At the r2SCAN meta-GGA level, ZrMoN2 in P-3m1 (-2% uniaxial strain along [1-100]) shows a density of states within about 0.2 eV of the Fermi level of 0.294 states/eV per atom and a mean Fermi velocity of 3.600 10⁵ m/s.
According to LDA (VWN), Hf2TiC3 in P-3m1 (+0.75% (0001) biaxial strain) has a density of states within about 0.2 eV of the Fermi level of 0.153 states/eV per atom.
According to PW91, TaPbGe2 in P-4m2 has a density of states within about 0.2 eV of the Fermi level of 0.611 states/eV per atom and a mean Fermi velocity of 4.724 10⁵ m/s.
At the rev-vdW-DF2 level, GePb2C2 in R3m shows a density of states within about 0.2 eV of the Fermi level of 0.206 states/eV per atom.
At the r2SCAN meta-GGA level, NaPt3Al in P6/mmm (remark: doubtful) shows a density of states within about 0.2 eV of the Fermi level of 0.301 states/eV per atom.
According to DFT (PBEsol), LiRuIn2 in Fm-3m (+4.5% biaxial strain in the (110) plane) has a density of states within about 0.2 eV of the Fermi level of 0.522 states/eV per atom, a mean Fermi velocity of 6.091 10⁵ m/s, an energy relative to the unstrained cell of 37.58 meV/atom and a mean in-plane stress, positive in tension of 7.387 GPa.
According to DFT (PBEsol), HCoSe2 in Cmcm (at 2.5 gigapascals) has a density of states within about 0.2 eV of the Fermi level of 0.392 states/eV per atom.
At the vdW-DF-C09 level, NbWN2Cl2 in Cm shows a density of states within about 0.2 eV of the Fermi level of 0.300 states/eV per atom.
At the DFT (PBE) level, Cd2CuO3 in Immm ((100) plane strained biaxially by +1%, remaining dimensions unchanged) shows a density of states within about 0.2 eV of the Fermi level of 0.140 states/eV per atom.
According to DFT-LDA, ordered Zr0.25Ti0.75N in Cmmm (+1.6% (001) biaxial strain) has a density of states within about 0.2 eV of the Fermi level of 0.436 states/eV per atom.
At the DFT (PBEsol) level, HfZr2Se6 in I4/mmm (remark: doubtful) shows a density of states within about 0.2 eV of the Fermi level of 0.400 states/eV per atom.
At the DFT-LDA level, bcc aluminum shows a density of states within about 0.2 eV of the Fermi level of 0.423 states/eV per atom and a mean Fermi velocity of 16.57 10⁵ m/s.